Calculated properties

We ran r²SCAN+rVV10 on the reaction Ga-O + NH3 → Ga-NH2 + H-O of one molecule with one Ga-O bond in InGaZnO4 in non-crystalline form (at one 1.91 Å bond picked for a low transition state, with the attacked Ga bonded to 5 O, and the leaving O to 2 Ga and 1 In at angles of 104° and 105° to the bond, with the molecule beside it, before it reacts) (remark: a learned potential made the glass; other bonds change too) and found that its d(Ga–O) between the attacked and leaving atoms is 1.92 Å, its distance between the attacked Ga and the N of the molecule is 3.01 Å, its distance between the N of the molecule and the transferred H is 1.03 Å and its distance between the leaving-group oxygen and the transferring hydrogen is 1.76 Å.